Simulation summary

ordered CdS₀.₆Se₀.₄ in Immm, (100)-oriented surface, d_slab = 7.7 Å / DFT (r2SCAN) / surface energy: 0.63 J/m²
ordered Ga₀.₇₅Al₀.₂₅N in R3m, neutral point defect Va_Ga (site 2 of 3), supercell size: 32 atoms, reference: pure elements / DFT (r2SCAN) / formation energy: 7.17 eV
FeCo₂Al₈ in Immm, (001)-oriented surface, d_slab = 15.9 Å / DFT (PBEsol) (remark: not the ground state) / surface energy: 1.88 J/m²
LiVN2 in I-42d, Hg substituting for Li, 1 in 8 / SCAN+rVV10 (remark: doubtful: the moment doesn't fit the electron count, so bands are partly filled on this k-mesh) / net spin moment of the cell: 0.778 μB / largest spin moment on one atom: 0.186 μB
ordered Si₀.₅Ge₀.₅ in P4₁22, point defect Sb_Si, 1/32 substitution / hybrid DFT (HSE06) (remark: doubtful) / substitution energy: 0.97 eV
NbVB in I4/mmm / hybrid DFT (HSE06) / calculated band gap: 0.00 eV
BiSbAs₂ in R3m, point defect Sn_Sb, 1/7 substitution / DFT (r2SCAN) / density of states within about 0.4 eV of the Fermi level: 0.162 states/eV per atom
Ir₂Cu₃Al₃ in P3m1, (11-20)-oriented surface, d_slab = 6.2 Å / DFT (r2SCAN) / surface energy: 1.69 J/m²